| Formula | Symmetry | Case | Method | Typical Cu–Cu nearest-neighbor distance [Å] | Typical shortest Cu–Al distance for each Cu atom [Å] | Typical Al–Al nearest-neighbor distance [Å] |
|---|---|---|---|---|---|---|
| tetragonal copper dialuminide | #140 | disorder due to antisite defects, chemical long-range order 0.89 on a scale from 0 for random to 1 for ordered | PBEsol | 2.40 | 2.52 | 2.70 |